We ran PBEsol on SrCa3Pd4Cu2Ge6 [Cm] and found that its V/N is 19 Å³ per atom.
We ran r2SCAN on Si<sub>P</sub> in MgCdGe<sub>2</sub>P<sub>4</sub> [I-4] (1 in 16) and found that its calculated widest band gap in the vicinity of the Fermi level is 0.936 eV and its calculated energy separation between the highest filled and lowest empty states is 0.435 eV.
When Na<sub>Sr</sub> in α-Sr<sub>2</sub>VO<sub>4</sub> [I4/mmm] (1 in 10) is calculated with r2SCAN, the DOS near E<sub>F</sub> (about ±0.4 eV) is 0.257 states/eV per atom, the spin polarization near E<sub>F</sub> is 90.29 %, the cell spin magnetic moment is 3.949 μ_B and the largest on-site spin moment is 0.724 μ_B.
We ran MN12-SX on Ge<sub>C</sub> (site 1 of 2) in ZrTa<sub>4</sub>C<sub>3</sub> [P6<sub>3</sub>/mmc] (16.7% Ge) and found that its DOS near E<sub>F</sub> (about ±0.4 eV) is 0.440 states/eV per atom.
When wolframite-type gallium tantalate is calculated with r2SCAN, the V/N is 11 Å³ per atom.
When a (001) film of Fe3Co4 (about 10 Å thick ({100} on the underlying cubic axes), with Pd for the outermost Co) is calculated with LDA, the magnetic moment per atom is 1.8 Bohr magnetons per atom.
When the (100) surface of SrPt2CuGa [I-4m2] (8.3 Å film) is calculated with MS-PBEl (remark: doubtful: it includes the strain energy of another functional's geometry), the γ<sub>surf</sub> is 1.0 J/m².
We ran PET-OMat-S (machine-learned potential) on V<sub>Tl</sub> (q = 0) in TlTaF<sub>6</sub> [R-3] (32-atom cell, from the pure elements) and found that its formation enthalpy is 3.8 eV.